{"compound": "Ag1 Al9 Cu1 Pt1", "space_group": "P4mm, #99", "system": "Zn_Al defect (site 9 of 9), site fraction 1/36", "method": "PET-MAD-S 1.6 (machine-learned potential)", "substitution energy [eV]": 0.04}
{"compound": "(010)-oriented ordered Cs0.75Na0.25Te surface", "space_group": "Immm, #71", "system": "9.7 Å slab", "method": "PBEsol", "calculated band gap [eV]": 0.00}